When Ti₃Au₂N₂ (titanium gold nitride) (P3̄m1) is calculated with DFT (r2SCAN), the V/N is 12.9 A^3/atom.